Calculated properties

HSE06+D3 run on Zr2SnS6 (P-3m1), -2.4% biaxial strain in the (0001) plane finished: mean electron effective mass = 0.54 m_e